DFT results

Task: estimate the at 0 K, r2SCAN+rVV10 result for K5SbS4Cl2 (space group Amm2).
Answer: largest clamped Pockels coefficient r 4.26 pm/V, largest clamped n³r 21.3 pm/V and clamped n³r over the permittivity along the field in the best direction 3.54 pm/V

Q: What does at 0 K, r2SCAN give for tetragonal Al2TlKTe4 (space group I-4)?
A: The largest clamped Pockels coefficient r is 12.17 pm/V, the clamped n³r in the best direction is 223.1 pm/V and the largest clamped n³r over the permittivity along the field is 12.96 pm/V.

Q: What does at 0 K, r2SCAN give for trigonal K3Nb3O12B2 (space group P31m)?
A: The largest clamped Pockels coefficient r is 35.92 pm/V, the clamped n³r in the best direction is 289.0 pm/V and the largest clamped n³r over the permittivity along the field is 14.54 pm/V.

Q: What does at 0 K, r2SCAN give for tetragonal AlGaLi2Te4 (space group I-4)?
A: The largest clamped Pockels coefficient r is 4.29 pm/V, the largest clamped n³r is 64.3 pm/V and the clamped n³r over the permittivity along the field in the best direction is 7.70 pm/V.

Q: What does at 0 K, r2SCAN+rVV10 give for LiInSiTe4 (space group I-4)?
A: The largest clamped Pockels coefficient r is 6.70 pm/V, the largest clamped n³r is 122.5 pm/V and the clamped n³r over the permittivity along the field in the best direction is 13.09 pm/V.

Task: estimate the at 0 K, r2SCAN result for α-BiB3O6 (space group C2).
Answer: largest clamped Pockels coefficient r 5.39 pm/V, clamped n³r in the best direction 34.0 pm/V and largest clamped n³r over the permittivity along the field 4.31 pm/V

Task: estimate the at 0 K, r2SCAN result for cubic TlIrBaH6 (space group F-43m).
Answer: largest clamped Pockels coefficient r 10.02 pm/V, largest clamped n³r 95.4 pm/V and clamped n³r over the permittivity along the field in the best direction 7.67 pm/V

Q: What does at 0 K, r2SCAN give for monoclinic RbH2IBr2 (space group Cm)?
A: The largest clamped Pockels coefficient r is 13.12 pm/V, the largest clamped n³r is 68.6 pm/V and the largest clamped n³r over the permittivity along the field is 6.36 pm/V.

Task: estimate the at 0 K, r2SCAN result for tetragonal Zn2CsAsTe (space group I4mm).
Answer: largest clamped Pockels coefficient r 2.08 pm/V, largest clamped n³r 27.3 pm/V and largest clamped n³r over the permittivity along the field 2.77 pm/V

Task: estimate the at 0 K, r2SCAN result for NaGaTeSe (space group Cc).
Answer: largest clamped Pockels coefficient r 5.01 pm/V, largest clamped n³r 70.4 pm/V and clamped n³r over the permittivity along the field in the best direction 7.70 pm/V

Task: estimate the at 0 K, r2SCAN result for CsNbWO6 (space group P41).
Answer: largest clamped Pockels coefficient r 45.09 pm/V, largest clamped n³r 438.6 pm/V and largest clamped n³r over the permittivity along the field 10.05 pm/V

Task: estimate the at 0 K, PBEsol result for rhombohedral SrPbC2O6 (space group R3m).
Answer: largest clamped Pockels coefficient r 7.73 pm/V, largest clamped n³r 61.6 pm/V and largest clamped n³r over the permittivity along the field 3.40 pm/V

Task: estimate the at 0 K, r2SCAN+rVV10 result for NaSbP2Se6 (space group R3).
Answer: largest clamped Pockels coefficient r 5.32 pm/V, clamped n³r in the best direction 129.1 pm/V and largest clamped n³r over the permittivity along the field 7.71 pm/V

Task: estimate the at 0 K, r2SCAN result for RbBe2(BO3)F2 (space group R32).
Answer: largest clamped Pockels coefficient r 0.48 pm/V, largest clamped n³r over the permittivity along the field 0.33 pm/V and clamped n³r in the best direction 1.6 pm/V

Task: estimate the at 0 K, r2SCAN result for monoclinic MoTlO2F3 (space group P21).
Answer: largest clamped Pockels coefficient r 5.48 pm/V, largest clamped n³r 35.0 pm/V and clamped n³r over the permittivity along the field in the best direction 2.41 pm/V

Q: What does at 0 K, r2SCAN give for chalcopyrite MgSiP2 (space group I-42d)?
A: The largest clamped Pockels coefficient r is 2.73 pm/V, the clamped n³r over the permittivity along the field in the best direction is 5.81 pm/V and the largest clamped n³r is 58.6 pm/V.